{"formula": "TaNb2V2N5", "sg": "P3m1", "xc": "PET-MAD-S 1.6 (machine-learned potential)", "formation energy [eV per atom]": -1.33}